Within PBEsol, orthorhombic Sr₃PSb (space group Pmm2) is found to have a density of 3.456 g/cm³, a mean distance to the nearest neighbour of 3.071 Å, a lattice constant a of 4.811 Å, a lattice constant b of 5.581 Å, a lattice constant c of 7.437 Å and a mean distance from the Sr site to its first shell of neighbours of 3.378 Å.